Calculations on the Sr-Ir-Cu-Zn compound SrIrCuZn (#160) (-1% uniaxial strain parallel to [1-100]) with HSE06 yield a DOS near EF (about ±0.2 eV) of 0.344 states/eV per atom, a ⟨vF⟩ of 6.118 10⁵ m/s, a strain-induced change in total energy of 0.879 meV atom⁻¹ and a stress along the uniaxial loading direction (positive for tension) of -1.243 GPa.

Calculations on the tin germanide SnGe5 (#44) (biaxially strained by +4.5% in the (010) plane, cell otherwise fixed) with vdW-DF3-opt1 yield a DOS near EF (about ±0.2 eV) of 0.091 states/eV per atom.

With PBEsol, we obtain for the Zr-Au-Al compound ZrAu2Al (#194) a DOS near EF (about ±0.2 eV) of 0.493 states/eV per atom, a G_VRH of 56.75 GPa, a Young's modulus (Voigt–Reuss–Hill average) of 151.5 GPa, an elastic stiffness coefficient c11 of 223.2 GPa, an elastic stiffness coefficient c12 of 126.5 GPa and an elastic stiffness coefficient c13 of 106.8 GPa.

With LDA, we obtain for CrTiCN (#160) (under 7.5 GPa pressure) a DOS near EF (about ±0.2 eV) of 0.690 states/eV per atom, a ⟨vF⟩ of 2.163 10⁵ m/s and a highest spin magnetic moment among all atomic sites of 0.000 Bohr magnetons.